Simulation summary

[DFT (r2SCAN)] TiTaN2 (No. 123): shear modulus = 179 GPa, Young modulus = 454 GPa
[DFT (r2SCAN)] Hf2Sb3Te (No. 58): volume = 24.6 Å^3/atom
[r2SCAN+rVV10] rhombohedral Bi2Te3 (R-3m): vacuum level offset ΔE_vac between the two sides of an isolated layer = 0.00 eV
[DFT (r2SCAN)] anti-CdI2-type Ta2C: formation energy from the elements = -0.70 eV per atom; vs measured: formation enthalpy -0.72 eV/atom (298.15 K)